DFT results

CdZnTe2 (space group P3m1), (11-20) surface, 6.7 Å film
functional: PBE
conduction band minimum below the vacuum level: 3.6 eV

YAl2N3 (space group Cmc21), (110) surface, 15.0 Å film
functional: PBEsol
conduction band minimum below the vacuum level: 1.6 eV

InGaAl2P4 (11-20) (space group R3m, No. 160), slab thickness = 7.9 Å
functional: HSE06+D3(BJ)
conduction band minimum below the vacuum level: 4.0 eV

Sn2S3Se (space group Pm), sheet, 1 layer
functional: LDA
remark: doubtful
conduction band minimum below the vacuum level: 5.5 eV

zinc-blende AlAs (space group F-43m), (110) surface, 10.0 Å film
functional: LDA
conduction band minimum below the vacuum level: 4.8 eV
lab value: AlAs (F-43m): electron affinity 3.5 eV (approximate value)

Cd2AsCl (space group R3m), (11-20) surface, 4.4 Å film
functional: PBE+D3(BJ)
conduction band minimum below the vacuum level: 3.7 eV

CuBiOTe (1 0 0) (space group P4/nmm, No. 129), slab thickness = 8.0 Å
functional: PBE
conduction band minimum below the vacuum level: 3.6 eV

InSe, 2D form
functional: r²SCAN
conduction band minimum below the vacuum level: 4.3 eV

beta-Sb2O3 (0 0 1), slab thickness = 10.8 Å
functional: PBEsol+D3(BJ)
conduction band minimum below the vacuum level: 3.4 eV

SnO2 (1 1 0) (space group I-42d, No. 122), slab thickness = 10.3 Å
functional: PBE+D3(BJ)
conduction band minimum below the vacuum level: 6.1 eV
lab value: SnO2 (P42/mnm): electron affinity 4.9 eV

TaAs (1 0 0) (space group I4_1md, No. 109), slab thickness = 3.4 Å
functional: LDA
conduction band minimum below the vacuum level: 5.1 eV

Cd2SSe (11-20) (space group P3m1, No. 156), slab thickness = 6.3 Å
functional: PBE
conduction band minimum below the vacuum level: 4.0 eV